Relaxed structures from a DFT study of interstitial O near the interface of orthorhombic Hf0.5Zr0.5O2(100) on amorphous Al2O3

They can include metastable forms and reference structures, such as a clean host or a free molecule. Learned potentials proposed many of the starting structures, and made any amorphous part.

A periodic cell (Al54Hf25O182Zr25, charge +2), relaxed in r2SCAN:
286
Lattice="11.3069 0 0 0.0483 11.343 0 0 0 24.4208" pbc="T T T"
O 6.195 1.599 0.105
O 7.111 3.98 0.079
O 3.619 8.196 0.106
O 7.503 8.73 0.138
O 4.486 10.79 0.088
O 1.395 3.427 0.173
O 4.687 4.492 0.229
O 8.638 6.137 0.224
O 10.078 10.136 0.382
O 8.93 2.175 0.469
O 1.806 11.011 0.537
O 11.142 6.496 0.56
Zr 6.419 11.1 0.943
Zr 1.908 1.669 1.143
Zr 4.138 6.404 1.053
Zr 8.852 4.262 1.189
Zr 11.094 8.393 1.243
Hf 1.081 5.082 1.43
Hf 3.248 9.748 1.449
Hf 9.867 0.648 1.547
Hf 5.532 3.049 1.461
Hf 7.535 7.237 1.521
O 3.788 1.829 1.808
O 8.171 10.962 1.972
O 10.652 4.049 2.083
O 1.547 8.614 2.072
O 5.918 6.185 2.242
O 9.442 7.937 2.429
O 0.407 1.155 2.506
O 2.8 5.652 2.536
O 5.084 10.224 2.468
O 7.301 3.421 2.58
O 6.066 1.222 2.703
O 3.863 8.012 2.725
O 1.635 3.406 2.78
O 8.357 5.686 2.813
O 10.589 10.274 2.837
O 0.382 6.398 3.129
O 7.094 8.559 3.123
O 2.643 10.952 3.123
O 9.384 1.783 3.215
O 4.873 3.942 3.226
Zr 4.345 0.661 3.709
Zr 8.806 9.684 3.699
Zr 11.146 2.913 3.782
Zr 2.111 7.446 3.782
Zr 6.577 5.145 3.869
Hf 7.547 1.86 4.073
Hf 3.067 4.104 4.106
Hf 9.876 6.393 4.067
Hf 5.316 8.677 4.078
Hf 0.804 10.92 4.083
O 3.163 2.037 4.622
O 0.932 8.879 4.64
O 7.705 11.131 4.625
O 9.988 4.358 4.665
O 5.43 6.638 4.702
O 0.14 1.295 5.136
O 2.409 5.844 5.138
O 9.205 8.119 5.095
O 4.68 10.412 5.125
O 6.931 3.55 5.206
O 5.792 1.326 5.367
O 1.299 3.573 5.392
O 8.076 5.86 5.378
O 3.541 8.152 5.374
O 10.347 10.396 5.408
O 8.83 2.039 5.832
O 4.338 4.308 5.846
O 11.114 6.588 5.818
O 6.601 8.869 5.819
O 2.073 11.095 5.838
Zr 1.954 1.805 6.387
Zr 8.74 4.11 6.397
Zr 4.22 6.391 6.393
Zr 11.007 8.657 6.373
Zr 6.501 10.923 6.372
Hf 9.978 0.637 6.702
Hf 5.489 2.893 6.735
Hf 0.964 5.167 6.699
Hf 7.759 7.447 6.694
Hf 3.262 9.722 6.725
O 3.79 1.717 7.282
O 10.584 3.997 7.287
O 6.077 6.279 7.255
O 1.538 8.6 7.286
O 8.317 10.83 7.294
O 0.452 1.129 7.742
O 2.733 5.673 7.718
O 7.258 3.431 7.797
O 9.518 7.976 7.755
O 5.051 10.219 7.808
O 6.147 1.171 8.036
O 1.617 3.402 8.016
O 8.454 5.69 7.959
O 3.911 7.977 7.993
O 10.655 10.22 8.011
O 0.38 6.305 8.445
O 9.389 1.775 8.488
O 4.892 3.996 8.494
O 7.168 8.531 8.488
O 2.69 10.813 8.51
Zr 4.392 0.601 9.036
Zr 11.112 2.881 9.004
Zr 6.602 5.195 8.988
Zr 2.129 7.413 8.979
Zr 8.848 9.75 9.042
Hf 3.076 4.046 9.322
Hf 9.877 6.436 9.286
Hf 0.821 10.833 9.273
Hf 7.578 1.895 9.395
Hf 5.368 8.633 9.39
O 5.346 6.58 9.825
O 3.185 1.997 9.89
O 10.043 4.4 9.945
O 0.917 8.809 9.898
O 7.72 11.2 9.954
O 2.417 5.759 10.235
O 0.164 1.208 10.304
O 6.958 3.617 10.419
O 9.291 8.145 10.394
O 8.038 5.945 10.465
O 4.751 10.378 10.522
O 10.356 10.429 10.632
O 5.729 1.378 10.748
O 1.294 3.498 10.674
O 3.502 8.136 10.667
O 8.849 2.078 11.149
O 6.723 8.913 11.092
O 4.312 4.264 11.228
O 11.078 6.624 11.202
O 2.076 10.921 11.201
Zr 1.909 1.584 11.481
Zr 8.688 4.213 11.552
Zr 4.075 6.331 11.587
Zr 11.081 8.73 11.607
Zr 6.57 10.939 11.722
Hf 0.825 5.064 11.873
Hf 7.885 7.441 11.866
Hf 10.038 0.694 12.039
Hf 3.441 9.647 12.117
Hf 5.356 2.844 12.182
O 5.91 6.729 12.371
O 10.479 4.077 12.595
O 8.494 10.724 12.618
O 3.501 1.902 12.693
O 2.342 6.01 12.704
O 1.435 8.585 12.842
O 0.434 1.582 12.897
O 8.429 5.759 12.949
O 7.036 3.697 13.11
O 9.58 8.186 13.117
O 6.517 1.151 13.24
O 5.242 10.116 13.236
O 10.943 10.371 13.297
O 3.826 7.793 13.39
O 9.443 1.902 13.786
O 1.423 3.847 13.772
O 7.215 8.085 13.848
Al 10.995 2.924 13.873
O 2.859 10.441 13.917
Al 5.492 7.484 14.001
Al 9.292 9.873 14.015
Al 2.89 2.807 14.114
O 4.411 3.69 14.139
Al 2.114 7.176 14.059
Al 7.843 2.495 14.203
Al 7.439 5.209 14.294
Al 1.2 9.891 14.262
O 0.267 6.326 14.444
Al 10.171 7.349 14.618
Al 6.519 0.242 14.807
O 5.847 5.871 14.801
Al 4.261 9.951 14.991
O 7.852 7.99 15.105
O 8.018 10.524 15.205
O 8.239 3.995 15.259
Al 4.37 5.006 15.269
O 2.737 5.772 15.274
O 8.565 6.7 15.296
O 1.67 8.388 15.329
Al 1.01 4.913 15.357
O 10.252 8.961 15.435
O 7.071 1.721 15.538
O 2.31 2.086 15.502
O 10.921 3.741 15.493
O 5.251 8.431 15.488
O 0.803 10.944 15.694
O 5.186 11.26 15.797
Al 1.676 0.901 16.519
Al 9.476 3.879 16.516
O 3.295 9.946 16.518
Al 11.121 9.893 16.696
O 4.362 4.844 17.022
Al 6.15 8.128 17.014
Al 2.308 8.625 16.986
Al 8.289 10.279 16.972
Al 7.396 1.977 17.199
O 1.128 5.216 17.192
O 9.148 2.302 17.288
O 7.885 8.627 17.446
O 6.689 6.447 17.504
O 9.888 10.844 17.487
Al 4.392 11.01 17.483
O 9.434 5.255 17.584
Al 2.846 5.625 17.616
O 7.367 0.268 17.75
O 2.836 0.662 17.841
O 0.502 1.392 17.766
O 6.561 3.303 17.789
O 3.135 7.341 17.806
Al 5.902 4.86 17.928
Al 8.539 6.911 17.936
O 0.86 9.174 17.899
O 5.367 9.404 17.925
Al 10.154 1.17 18.235
O 10.284 7.36 18.241
Al 11.243 5.833 18.43
O 5.107 0.324 18.976
Al 1.673 1.098 19.173
O 3.131 5.343 19.385
O 1.14 6.885 19.419
Al 0.094 8.315 19.351
Al 6.919 0.089 19.456
Al 5.018 9.185 19.613
O 5.863 4.903 19.697
O 10.202 2.106 19.785
O 1.67 2.864 19.755
O 10.739 4.778 19.836
O 8.079 6.676 19.786
Al 3.011 7.222 19.797
O 3.241 9.182 19.844
O 5.026 7.458 19.88
O 8.782 0.155 20.039
O 0.546 11.179 19.984
O 9.871 8.884 20.24
O 6.829 1.638 20.327
O 8.119 3.701 20.342
Al 3.054 3.871 20.297
Al 4.462 1.069 20.426
O 4.454 2.824 20.354
Al 0.072 3.229 20.404
Al 9.056 5.126 20.358
Al 6.305 6.421 20.371
O 6.42 10.012 20.354
O 2.785 0.542 20.49
Al 6.263 3.361 20.533
Al 8.61 1.953 20.645
Al 2.076 10.241 20.738
Al 10.266 10.606 20.679
O 0.893 8.896 20.976
Al 8.964 7.741 21.29
O 9.257 6.035 21.818
O 3.029 7.177 21.808
O 5.017 0.31 21.957
O 2.516 4.306 21.97
O 0.203 2.801 22.122
O 6.421 6.251 22.101
O 7.735 8.723 22.07
Al 6.326 10.309 22.105
O 6.25 3.507 22.323
O 8.755 2.084 22.405
Al 0.297 8.147 22.442
O 2.789 10.12 22.416
O 10.335 10.619 22.423
O 0.454 6.382 22.482
O 5.294 8.906 22.556
Al 2.117 5.913 22.66
Al 3.589 8.571 22.797
Al 1.78 2.992 22.928
O 9.89 8.067 22.969
Al 3.654 0.164 23.099
Al 6.576 7.797 23.132
O 2.722 1.61 23.387
Al 10.193 2.496 23.427
Al 6.05 4.977 23.428
Al 10.103 6.033 23.446
Al 8.846 9.637 23.442
O 7.443 10.907 23.377
Al 7.334 2.484 23.452
O 10.057 4.238 23.837
Al 0.267 10.726 23.825
O 0.836 8.98 23.856
O 11.153 1.146 24.255
O 2.41 5.857 24.39
O 5.929 6.695 24.353

A periodic cell (Al54Hf25O182Zr25, charge +2), relaxed in r2SCAN:
286
Lattice="11.3069 0 0 0.0483 11.343 0 0 0 24.4208" pbc="T T T"
O 6.213 1.596 0.089
O 7.113 3.972 0.059
O 8.619 6.143 0.145
O 3.634 8.197 0.109
O 7.505 8.728 0.118
O 4.5 10.785 0.095
O 1.393 3.422 0.172
O 4.698 4.491 0.222
O 10.084 10.104 0.373
O 8.98 2.188 0.478
O 11.128 6.467 0.516
O 1.817 10.997 0.534
Zr 6.438 11.091 0.927
Zr 4.147 6.395 1.045
Zr 1.919 1.66 1.137
Zr 8.875 4.274 1.134
Zr 11.105 8.344 1.22
Hf 5.549 3.044 1.449
Hf 1.077 5.082 1.411
Hf 9.881 0.631 1.535
Hf 7.549 7.232 1.492
Hf 3.257 9.741 1.454
O 3.796 1.821 1.811
O 8.182 10.955 1.97
O 10.655 4.041 2.069
O 1.557 8.596 2.062
O 5.933 6.185 2.227
O 9.446 7.931 2.412
O 0.418 1.143 2.496
O 2.801 5.643 2.525
O 5.097 10.214 2.473
O 7.318 3.415 2.56
O 6.078 1.215 2.694
O 3.873 8.001 2.732
O 1.639 3.396 2.778
O 8.376 5.681 2.785
O 10.595 10.269 2.842
O 0.379 6.403 3.106
O 7.104 8.544 3.116
O 2.654 10.938 3.13
O 9.399 1.762 3.214
O 4.885 3.942 3.215
Zr 4.361 0.644 3.705
Zr 8.816 9.669 3.69
Zr 11.151 2.897 3.769
Zr 6.598 5.131 3.846
Zr 2.121 7.429 3.775
Hf 7.561 1.846 4.056
Hf 3.076 4.087 4.096
Hf 9.882 6.379 4.058
Hf 5.332 8.656 4.077
Hf 0.813 10.901 4.082
O 3.18 2.021 4.629
O 0.945 8.862 4.644
O 7.717 11.114 4.627
O 10.002 4.346 4.661
O 5.449 6.614 4.705
O 0.157 1.277 5.134
O 2.417 5.822 5.125
O 9.219 8.101 5.093
O 4.697 10.39 5.131
O 6.943 3.534 5.186
O 5.802 1.306 5.36
O 1.307 3.552 5.397
O 8.087 5.843 5.384
O 3.555 8.127 5.383
O 10.361 10.376 5.416
O 8.848 2.022 5.826
O 4.348 4.287 5.843
O 11.127 6.569 5.814
O 6.621 8.846 5.829
O 2.093 11.073 5.848
Zr 1.963 1.784 6.386
Zr 8.751 4.085 6.391
Zr 4.229 6.361 6.391
Zr 11.015 8.633 6.371
Zr 6.515 10.904 6.37
Hf 9.995 0.62 6.7
Hf 5.501 2.872 6.723
Hf 0.965 5.142 6.7
Hf 7.767 7.425 6.705
Hf 3.281 9.697 6.729
O 3.799 1.7 7.307
O 10.583 3.976 7.307
O 6.083 6.27 7.279
O 1.552 8.573 7.289
O 8.331 10.809 7.304
O 0.466 1.1 7.748
O 2.728 5.653 7.705
O 7.264 3.404 7.767
O 9.523 7.957 7.769
O 5.068 10.185 7.82
O 6.165 1.137 8.021
O 1.616 3.37 8.028
O 8.471 5.66 7.99
O 3.93 7.937 8.01
O 10.676 10.194 8.016
O 9.4 1.749 8.486
O 4.907 3.979 8.488
O 0.375 6.286 8.454
O 7.179 8.495 8.527
O 2.707 10.772 8.524
Zr 4.415 0.555 9.034
Zr 11.113 2.861 9.026
Zr 6.637 5.159 8.995
Zr 2.121 7.389 8.959
Zr 8.88 9.724 9.038
Hf 3.099 3.962 9.323
Hf 9.883 6.414 9.331
Hf 0.836 10.816 9.28
Hf 7.589 1.848 9.389
Hf 5.383 8.554 9.42
O 3.188 1.929 9.912
O 5.343 6.509 9.885
O 0.912 8.784 9.91
O 10.137 4.401 10.038
O 7.701 11.122 9.975
O 2.405 5.697 10.214
O 0.172 1.181 10.315
O 7.019 3.593 10.337
O 9.319 8.16 10.435
O 8.084 5.922 10.536
O 4.757 10.3 10.561
O 5.753 1.335 10.711
O 1.308 3.446 10.696
O 3.461 8.059 10.66
O 10.362 10.433 10.658
O 8.896 2.031 11.121
O 4.272 4.154 11.221
O 11.05 6.635 11.236
O 6.693 8.741 11.189
O 2.067 10.872 11.217
Zr 1.898 1.542 11.505
Zr 8.615 4.159 11.629
Zr 3.881 6.2 11.591
Zr 11.105 8.745 11.632
Zr 6.564 10.83 11.714
Hf 0.692 4.992 11.85
Hf 8.049 7.424 11.989
Hf 10.044 0.704 12.074
Hf 3.391 9.542 12.114
Hf 5.335 2.681 12.244
O 5.977 6.558 12.182
O 8.486 10.719 12.64
O 10.423 4.063 12.676
O 2.187 5.99 12.69
O 3.419 1.891 12.766
O 1.49 8.601 12.846
O 0.422 1.615 12.925
O 7.141 3.282 12.932
O 5.649 5.496 12.888
O 8.362 5.668 13.063
O 6.076 0.843 13.203
O 9.654 8.165 13.23
O 3.862 7.623 13.326
O 5.235 9.734 13.29
O 10.959 10.368 13.311
O 9.464 1.946 13.91
O 1.357 3.877 13.854
O 7.243 7.761 13.879
O 2.891 10.469 13.905
Al 10.995 2.947 13.979
Al 5.519 8.007 13.963
Al 9.283 9.87 14.04
Al 2.084 7.15 14.086
Al 2.845 2.844 14.157
O 4.397 3.675 14.175
Al 1.223 9.937 14.271
Al 7.988 2.787 14.371
O 0.317 6.415 14.545
Al 7.698 5.926 14.712
Al 6.514 0.292 14.822
O 5.818 5.979 14.777
Al 10.218 7.413 14.844
Al 4.197 10.051 15.078
Al 4.365 5.042 15.236
O 7.963 10.513 15.176
O 2.737 5.787 15.276
O 1.726 8.448 15.321
O 7.087 1.794 15.449
O 8.11 4.24 15.376
Al 0.98 4.958 15.417
O 10.224 9.087 15.498
O 2.244 2.171 15.562
O 10.82 3.872 15.597
O 5.17 8.53 15.576
O 0.83 11.014 15.686
O 8.947 6.663 15.775
O 5.171 11.335 15.827
Al 1.668 0.959 16.572
O 3.243 10.054 16.586
Al 9.362 4.019 16.656
Al 11.118 10.032 16.713
Al 8.267 10.286 16.931
O 4.395 4.859 16.983
Al 2.303 8.676 17.001
Al 6.084 8.174 17.064
Al 7.354 1.977 17.158
O 1.203 5.245 17.24
O 9.093 2.349 17.289
O 6.616 6.45 17.317
O 7.835 8.638 17.333
O 9.838 10.912 17.473
Al 4.385 11.09 17.536
Al 2.932 5.669 17.591
O 7.318 0.276 17.701
Al 8.583 6.916 17.682
O 0.464 1.37 17.808
O 6.449 3.222 17.812
O 3.17 7.393 17.783
O 2.845 0.763 17.883
Al 5.939 4.846 17.88
O 0.822 9.21 17.884
O 9.001 5.116 17.988
O 5.341 9.474 17.963
O 10.364 7.204 18.246
Al 10.091 1.214 18.276
Al 0.227 5.888 18.592
O 5.112 0.373 19.015
Al 1.668 1.136 19.215
Al 0.086 8.36 19.338
Al 6.931 0.142 19.439
O 3.15 5.382 19.371
O 1.255 7.016 19.48
O 5.893 4.954 19.64
O 7.987 6.846 19.679
Al 5.031 9.251 19.653
O 10.216 2.182 19.797
O 1.696 2.891 19.766
O 10.866 4.786 19.784
Al 3.09 7.276 19.818
O 8.833 0.234 19.942
O 5.032 7.506 19.861
O 3.252 9.228 19.874
Al 9.056 5.169 19.951
O 0.561 11.223 20.021
O 9.852 8.941 20.136
O 4.479 2.869 20.349
O 8.127 3.745 20.318
Al 3.078 3.904 20.288
Al 6.328 6.467 20.34
O 6.848 1.662 20.351
Al 0.104 3.259 20.432
O 6.463 10.061 20.351
O 2.796 0.576 20.527
Al 4.473 1.117 20.463
Al 6.294 3.406 20.49
Al 8.622 2.029 20.637
Al 10.269 10.632 20.662
Al 2.074 10.275 20.768
O 0.853 8.952 20.982
Al 8.917 7.741 21.133
O 9.316 6.037 21.552
O 3.056 7.196 21.812
O 5.031 0.327 21.975
O 2.538 4.32 21.966
O 7.751 8.733 22.042
O 0.234 2.792 22.133
O 6.428 6.268 22.073
Al 6.349 10.329 22.104
O 6.25 3.533 22.293
O 8.755 2.08 22.401
O 0.472 6.372 22.438
Al 0.283 8.132 22.417
O 2.792 10.131 22.436
O 10.298 10.597 22.41
O 5.307 8.923 22.533
Al 2.134 5.927 22.652
Al 3.605 8.586 22.807
Al 1.808 3.002 22.93
O 9.878 8.015 22.906
Al 3.667 0.17 23.112
Al 6.591 7.8 23.106
Al 10.059 6.027 23.286
O 2.75 1.623 23.405
Al 7.312 2.498 23.403
Al 10.201 2.489 23.416
Al 6.061 4.992 23.407
Al 8.86 9.61 23.405
O 7.46 10.905 23.379
O 10.035 4.248 23.767
O 0.829 8.959 23.834
Al 0.263 10.702 23.817
O 11.161 1.119 24.234
O 5.925 6.699 24.328
O 2.416 5.86 24.381

A periodic cell (Al54Hf25O182Zr25, charge +1, net moment 1 μB), relaxed in r2SCAN:
286
Lattice="11.3069 0 0 0.0483 11.343 0 0 0 24.4208" pbc="T T T"
O 7.112 3.946 0.01
O 6.192 1.592 0.066
O 3.62 8.177 0.109
O 7.527 8.695 0.114
O 4.485 10.774 0.086
O 1.385 3.4 0.159
O 4.698 4.479 0.211
O 8.616 6.12 0.15
O 10.083 10.081 0.379
O 9.02 2.181 0.526
O 11.128 6.451 0.508
O 1.814 10.978 0.521
Zr 6.428 11.092 0.919
Zr 4.142 6.379 1.046
Zr 1.909 1.639 1.126
Zr 8.861 4.247 1.133
Zr 11.101 8.321 1.225
Hf 5.54 3.035 1.442
Hf 1.07 5.063 1.408
Hf 9.878 0.612 1.542
Hf 7.548 7.212 1.499
Hf 3.253 9.729 1.452
O 3.786 1.815 1.795
O 8.168 10.942 1.966
O 10.644 4.049 2.077
O 1.55 8.591 2.061
O 5.928 6.163 2.221
O 9.439 7.916 2.415
O 0.414 1.131 2.494
O 7.305 3.406 2.547
O 2.79 5.633 2.521
O 5.091 10.206 2.464
O 6.066 1.21 2.688
O 3.866 7.992 2.73
O 1.627 3.388 2.776
O 8.365 5.666 2.793
O 10.583 10.256 2.854
O 0.369 6.406 3.098
O 7.094 8.53 3.115
O 2.644 10.932 3.121
O 9.393 1.747 3.227
O 4.872 3.931 3.207
Zr 4.35 0.637 3.707
Zr 8.803 9.659 3.697
Zr 11.139 2.891 3.772
Zr 2.112 7.424 3.778
Zr 6.584 5.123 3.854
Hf 7.553 1.836 4.06
Hf 3.066 4.079 4.098
Hf 9.874 6.368 4.064
Hf 5.323 8.651 4.08
Hf 0.803 10.896 4.087
O 3.168 2.013 4.624
O 0.941 8.859 4.647
O 7.703 11.107 4.627
O 9.995 4.338 4.665
O 5.432 6.608 4.694
O 0.144 1.274 5.133
O 2.405 5.815 5.12
O 9.208 8.094 5.096
O 4.682 10.385 5.122
O 6.934 3.525 5.182
O 5.792 1.299 5.365
O 1.3 3.547 5.402
O 8.079 5.836 5.388
O 3.546 8.121 5.383
O 10.349 10.372 5.421
O 8.832 2.017 5.832
O 4.343 4.282 5.836
O 11.116 6.564 5.816
O 6.612 8.841 5.826
O 2.077 11.075 5.844
Zr 1.946 1.785 6.399
Zr 8.736 4.081 6.406
Zr 4.217 6.353 6.396
Zr 11.002 8.631 6.383
Zr 6.499 10.898 6.381
Hf 9.982 0.618 6.709
Hf 5.49 2.866 6.735
Hf 0.95 5.136 6.71
Hf 7.76 7.419 6.716
Hf 3.25 9.691 6.731
O 3.78 1.705 7.308
O 10.57 3.967 7.306
O 6.074 6.268 7.264
O 1.531 8.566 7.292
O 8.317 10.815 7.312
O 0.449 1.109 7.747
O 2.712 5.649 7.697
O 7.254 3.397 7.771
O 9.517 7.956 7.784
O 5.037 10.184 7.803
O 6.139 1.132 8.036
O 1.603 3.377 8.047
O 8.45 5.667 8
O 3.891 7.938 8.005
O 10.671 10.198 8.014
O 9.386 1.736 8.501
O 4.891 3.978 8.481
O 0.36 6.275 8.466
O 7.162 8.51 8.512
O 2.68 10.788 8.521
Zr 11.096 2.861 9.048
Zr 6.617 5.159 9.013
Zr 2.098 7.379 8.995
Zr 4.379 0.566 9.052
Zr 8.874 9.728 9.054
Hf 3.088 3.992 9.339
Hf 0.815 10.828 9.299
Hf 7.58 1.831 9.414
Hf 9.87 6.402 9.359
Hf 5.349 8.566 9.375
O 5.339 6.521 9.837
O 3.18 1.957 9.947
O 0.927 8.812 9.933
O 10.07 4.379 10.016
O 7.658 11.098 9.999
O 2.46 5.724 10.214
O 0.177 1.192 10.323
O 6.996 3.578 10.348
O 9.295 8.147 10.459
O 4.739 10.301 10.523
O 8.055 5.907 10.561
O 10.296 10.447 10.619
O 5.725 1.335 10.724
O 1.288 3.483 10.717
O 3.485 8.057 10.673
O 6.691 8.753 11.106
O 8.85 2.019 11.151
O 4.358 4.229 11.213
O 11.087 6.627 11.212
O 2.097 10.907 11.25
Zr 1.862 1.569 11.544
Zr 8.592 4.161 11.648
Zr 4.059 6.249 11.595
Zr 11.081 8.775 11.668
Zr 6.471 10.872 11.744
Hf 0.729 5.026 11.897
Hf 8.024 7.42 12.022
Hf 3.364 9.511 12.136
Hf 9.969 0.641 12.153
Hf 5.32 2.744 12.229
O 5.971 6.935 12.299
O 10.401 4.097 12.67
O 2.333 5.887 12.67
O 8.402 10.683 12.689
O 3.397 1.971 12.788
O 0.358 1.629 12.948
O 1.501 8.541 12.899
O 7.086 3.393 12.972
O 8.329 5.725 13.106
O 11.081 10.421 13.077
O 6.036 0.924 13.226
O 9.736 8.159 13.226
O 5.179 9.757 13.192
O 3.834 7.631 13.4
O 1.339 3.87 13.842
O 9.384 1.981 13.925
Al 5.625 7.887 13.884
O 7.402 8.254 13.866
Al 10.939 2.969 13.96
Al 2.15 7.05 14.016
O 2.848 10.397 13.968
O 4.462 3.81 14.068
Al 8.588 9.58 14.12
Al 2.896 2.976 14.168
Al 1.12 10.141 14.158
Al 7.906 2.798 14.399
O 0.361 6.35 14.449
O 5.959 6.12 14.676
Al 7.76 5.867 14.78
Al 6.317 0.43 14.888
Al 10.349 7.54 14.852
Al 4.174 9.954 15.092
Al 4.542 5.162 15.166
O 7.633 10.617 15.25
O 2.814 5.713 15.29
O 0.558 8.701 15.321
O 8.109 4.232 15.424
Al 0.999 4.934 15.399
O 6.934 1.913 15.523
O 5.245 8.537 15.503
O 9.736 9.328 15.546
O 2.369 2.329 15.626
O 10.825 3.864 15.592
O 1.841 8.049 15.594
O 0.793 11.177 15.632
O 9.04 6.698 15.748
O 4.924 0.044 15.815
Al 1.672 1.085 16.534
O 3.207 9.947 16.598
Al 11.108 10.033 16.589
Al 9.39 4.03 16.659
O 4.526 4.87 16.918
Al 8.362 10.284 16.857
Al 6.144 8.189 17.005
Al 7.348 1.98 17.22
O 9.094 2.365 17.243
O 1.224 5.232 17.215
O 6.695 6.469 17.334
Al 2.354 8.661 17.306
O 7.86 8.662 17.369
Al 2.992 5.598 17.495
O 9.91 10.965 17.499
Al 4.333 11.059 17.515
O 7.39 0.276 17.729
Al 8.598 6.935 17.679
O 2.804 0.713 17.849
O 0.507 1.519 17.791
O 3.267 7.301 17.828
Al 6.014 4.87 17.887
O 0.773 9.244 17.889
O 5.332 9.442 17.914
O 6.493 3.216 17.984
O 8.999 5.115 17.989
Al 10.149 1.271 18.175
O 10.384 7.179 18.243
Al 0.258 5.861 18.581
O 5.107 0.334 18.973
Al 1.672 1.109 19.203
O 3.134 5.303 19.319
Al 0.069 8.35 19.329
Al 6.943 0.084 19.439
O 1.276 7.018 19.443
O 5.888 4.99 19.644
Al 4.999 9.231 19.595
O 8.001 6.84 19.699
O 3.191 9.204 19.722
O 10.169 2.1 19.774
O 1.676 2.838 19.806
O 10.871 4.739 19.754
Al 3.116 7.18 19.795
Al 9.056 5.144 19.95
O 5.013 7.506 19.914
O 0.559 11.214 20.01
O 8.736 0.147 20.114
O 9.855 8.915 20.143
O 6.798 1.628 20.347
O 4.467 2.842 20.297
O 8.137 3.703 20.313
Al 3.059 3.858 20.28
O 6.404 10.018 20.34
Al 4.509 1.091 20.437
Al 0.062 3.195 20.413
Al 6.285 3.393 20.391
Al 6.341 6.487 20.352
O 2.825 0.53 20.49
Al 8.581 1.958 20.654
Al 2.072 10.244 20.729
Al 10.255 10.616 20.663
O 0.856 8.929 20.973
Al 8.921 7.717 21.14
O 9.332 6.006 21.551
O 3.064 7.159 21.797
O 5.039 0.31 21.971
O 2.521 4.29 21.959
O 7.755 8.732 22.036
O 0.187 2.759 22.124
O 6.46 6.271 22.081
Al 6.353 10.297 22.092
O 6.196 3.549 22.228
O 8.707 2.069 22.424
O 0.476 6.36 22.43
Al 0.28 8.12 22.412
O 2.821 10.084 22.386
O 10.318 10.565 22.415
Al 2.131 5.899 22.648
O 5.315 8.902 22.563
Al 3.617 8.546 22.805
Al 1.772 2.969 22.91
O 9.874 7.99 22.904
Al 3.66 0.141 23.085
Al 6.608 7.791 23.119
Al 7.212 2.503 23.32
Al 10.061 6.004 23.287
O 2.721 1.588 23.372
Al 10.166 2.466 23.432
Al 6.052 4.99 23.385
Al 8.862 9.594 23.405
O 7.448 10.879 23.388
O 10.036 4.229 23.771
O 0.829 8.938 23.833
Al 0.258 10.681 23.819
O 11.154 1.095 24.229
O 5.915 6.688 24.326
O 2.414 5.838 24.375
